crystal & space group & case & functional & remark & result \\
\hline
MoIr2Co & I4/mmm & neutral H interstitial, 32-atom cell, from the pure elements & DFT (PBEsol) & - & defect formation energy 0.13 eV \\
La6As2S & C2/m & - & DFT (r2SCAN) & - & formation energy per atom -1.27 eV per atom \\
Mg4Zr5 & I4/mmm & - & PET-OMat-S (machine-learned potential) & - & formation energy per atom 0.05 eV per atom \\
C15 uranium dialuminide & - & - & HISS & doubtful: the cells may be in different spin or electronic states, so their differences needn't come from the stated change & N(E) within ~0.4 eV of EF 0.332 states/eV per atom; spin polarization near the Fermi level -14.49 %; largest atomic spin magnetic moment 2.527 Bohr magnetons \\
Hf2Pt9Sb & P4/mmm & neutral Pt-site vacancy (VPt) (site 2 of 4), 24-site supercell & DFT (r2SCAN) & - & average nearest-neighbor outward relaxation at the defect site -0.031 angstrom; largest atomic shift in the host crystal 0.060 angstrom \\
CaAl2O4 (monocalcium aluminate) & P21/m & Ni incorporated on the Ca sublattice (NiCa), site fraction 1/4 & DFT (r2SCAN) & - & substitution energy E_sub 5.88 eV \\
Hf4SiC2 & Cmcm & - & DFT (PBEsol) & - & N(E) within ~0.4 eV of EF 0.406 states/eV per atom; Voigt–Reuss–Hill shear modulus 114.2 GPa; E_Hill 284.3 GPa; highest Gamma-point phonon wavenumber of the calculated cell 600.8 cm⁻¹; isotropic Poisson ratio (VRH) 0.245; longitudinal sound velocity vl (polycrystalline) 5.304 km s⁻¹ \\
Pd2Co2Ni2Si2Ge & Pm & - & DFT (r2SCAN) & doubtful: a missing or small moment may come from starting with too little spin, or none & theoretical density 8.704 g/cc; mean distance to the closest neighbouring atom 2.316 angstrom; lattice parameter along the a axis 5.940 angstrom; b-axis length 3.518 angstrom; length of lattice vector c 5.963 angstrom \\